DFT results

HSE06 on r²SCAN geometries run on InGaZnO₄ in the amorphous phase, Ga atom (bonded to 4 O; 2.32 Å from the defect) at an O vacancy holding two H (charge +2; as one H on metal and a hydroxyl; the missing O was bonded to 3 In and 1 Ga; nearest metals In at 2.1 Å, In at 2.2 Å, Ga at 2.3 Å, In at 2.4 Å and Ga at 3.4 Å) (remark: such values missed their lab check; a learned potential made the glass) finished: ⁷¹Ga C_Q = -24.0 MHz
r²SCAN on HSE06 geometries run on alpha-Al₂O₃ in R-3c, complex formed by a substitutional C impurity at the Al site and a vacant Al site, charge +2, spin 2, about C1 symmetry, nucleus: O with 3 Al at 1.89 to 1.98 Å, with the most spin, mean of 2 alike (remark: the ground state is unsure; in a test radical the isotropic part was over 25% off the all-electron value) finished: ¹⁷O A_iso = -22.9 MHz, uniaxial hyperfine constant b of the oxygen-17 nucleus (A∥ = a + 2b) = -27.2 MHz
rev-vdW-DF2 run on CH3CH2C adsorbed on Al/Sc-terminated Al3Sc(111) finished: net Bader charge of the adsorbate = -1.80 e, work function shift on adsorption at 1 adsorbate per 1.16 nm² = -0.17 eV, top harmonic vibrational frequency of the adsorbed species = 3013 1/cm
RPBE//rev-vdW-DF2 run on CH₃CCHC(CH₃)O(ads) → CH₃CCHCCH₃(ads) + O(ads) on IrAl(110) with mixed Al/Ir termination (remark: not checked against measurements) finished: ΔrE for separately adsorbed species = -0.50 eV
PBE0-D3(BJ)//ωB97X-D3(BJ) run on gaseous Ge(OAc)2, name: bis(acetato)germanium (remark: not checked against measurements) finished: ionisation energy (vertical) = 9.22 eV, AIE = 8.53 eV, adiabatic electron affinity (anion optimises to a rearranged structure) = 0.74 eV, anion vertical detachment energy (after anion rearrangement) = 1.93 eV
HSE06 ΔSCF on r²SCAN+rVV10 geometries run on clean Si(100)-p(2×2) with buckled dimers, surface Si atom (bonded to 3 Si, and to Br of the adsorbate; 0.2 Å below the adsorbate-free surface's top heavy atom) beside reacted TiBr4 (split into Br3Ti (on Si) and Br (on Si)), at a coverage of 0.85/nm² (remark: its lab check passed, but had no case like this; other products may be lower) finished: Si 2p3/2 core-electron binding energy (CEBE) from the adsorbate-free substrate's vacuum level on a scale anchored to one measured line = 104.86 eV, XPS chemical shift of Si 2p3/2 from the substrate component = 0.57 eV
transition-state theory on r²SCAN+rVV10 with rev-vdW-DF2's prefactor run on O/W₂N(001) (single adatom, clean surface, tetragonal β-Mo₂N structure type) (remark: this method missed its lab check on barriers; the slab's magnetism may be an artefact; the surface is metastable, as it has a lower form) finished: jump rate per path in the next-easiest direction after the easiest at 25 °C = 4.4 s⁻¹, jump rate per path in the next-easiest direction after the easiest at 100 °C = 1100 s⁻¹, jump rate per path in the next-easiest direction after the easiest at 250 °C = 650000 s⁻¹, jump rate per path in the next-easiest direction after the easiest at 400 °C = 2.2e+07 s⁻¹
rev-vdW-DF2 run on N2 adsorbed on Ru(0001) precovered with 11.8 F per nm², 1.02 nm² cell finished: net Bader charge of the adsorbate = -0.01 e, ΔΦ_ads = 0.03 eV, top harmonic vibrational frequency of the adsorbed species = 2251 1/cm